Simulation summary

When the complex formed by Zn substituting for Ga and an O-site vacancy in monoclinic gallium oxide (charge 0, spin 1/2, on the O site with 3 Ga at a mean 1.91 Å and the Ga site with 6 O at a mean 2.00 Å, about C1 symmetry, nucleus: Zn with 5 O at 1.96 to 2.16 Å, part of the defect, 3.38 Å from the atom with the most spin) is calculated with HSE06 (remark: this charge is never the stable one; the isotropic part lacks core polarization), the a_iso(⁶⁷Zn) is 10.6 MHz and the ⁶⁷Zn dipolar hyperfine coupling T (A∥ = a_iso + 2T) is 2.04 MHz.

When K substituting for Zn in wurtzite zinc oxide (#186) (charge 0, spin 1/2, about Cs symmetry, nucleus: Zn with 4 O at 1.96 to 1.99 Å, 3.34 Å from the atom with the most spin, mean of 2 alike) is calculated with r2SCAN on HSE06 geometries (remark: the isotropic part lacks core polarization), the a_iso(⁶⁷Zn) is -2.66 MHz and the ⁶⁷Zn dipolar hyperfine coupling T (A∥ = a_iso + 2T) is -0.24 MHz.

When the complex formed by N substituting for O and N substituting for O in IGZO (#10) (Ga and Zn ordered in rows, charge +2, spin 1, on the O site with 2 Ga and 2 Zn at a mean 1.99 Å and the O site with 3 In and 1 Zn at a mean 2.12 Å, about C1 symmetry, nucleus: Zn with 3 O at 1.96 to 2.00 Å and 1 N at 2.08 Å, 2.83 Å from the atom with the most spin) is calculated with HSE06 (remark: the ground state is unsure; the isotropic part lacks core polarization), the a_iso(⁶⁷Zn) is 28.8 MHz and the ⁶⁷Zn dipolar hyperfine coupling T (A∥ = a_iso + 2T) is 2.57 MHz.

We ran DD-PBE0 on HSE06 geometries on the complex formed by Zn substituting for Al and Zr substituting for Al in α-alumina (charge -1, spin 1/2, about C1 symmetry, nucleus: Zn with 6 O at 1.91 to 2.24 Å, part of the defect, 2.82 Å from the atom with the most spin) (remark: the isotropic part lacks core polarization) and found that its a_iso(⁶⁷Zn) is -0.05 MHz and its ⁶⁷Zn dipolar hyperfine coupling T (A∥ = a_iso + 2T) is 0.37 MHz.

When substitutional Zn in diamond (carbon) (charge +1, spin 3/2, about Td symmetry, nucleus: Zn with 4 C at 1.82 Å, part of the defect, 1.82 Å from the atom with the most spin) is calculated with r2SCAN on HSE06 geometries (remark: the isotropic part lacks core polarization), the a_iso(⁶⁷Zn) is -44.8 MHz and the ⁶⁷Zn dipolar hyperfine coupling T (A∥ = a_iso + 2T) is 0.00 MHz.

When the complex formed by Zn substituting for Al and Zn substituting for Al in wurtzite aluminum nitride (#186) (charge 0, spin 1, about Cs symmetry, nucleus: Zn with 4 N at 1.97 to 2.20 Å, part of the defect, 2.2 Å from the atom with the most spin) is calculated with r2SCAN on HSE06 geometries (remark: sensitive to the k-mesh; the isotropic part lacks core polarization), the a_iso(⁶⁷Zn) is -23.0 MHz and the ⁶⁷Zn dipolar hyperfine coupling T (A∥ = a_iso + 2T) is 4.63 MHz.